First-principles data

PBEsol ΔSCF on HSE06 geometries run on amorphous HfO2 on an amorphous SiO2 substrate, Si atom (bonded to 1 H at 1.46 Å and 3 O at 1.60 to 1.64 Å; bonded to the added H; 1.0 Å into the amorphous SiO2 from the interface) at interstitial H (charge -1; 2.3 Å into the amorphous SiO2 from the interface) in a stack (remark: atoms' shifts narrowly missed their lab check; one small model of the interface; the frozen core made Si's shifts 12% too large in test molecules) finished: initial-state contribution to the Si 2p core-level shift relative to the mean line position inside defect-free amorphous SiO2 = -1.26 eV, final-state relaxation component of the silicon 2p photoemission shift from the average line inside the amorphous SiO2 before the defect is introduced = -0.45 eV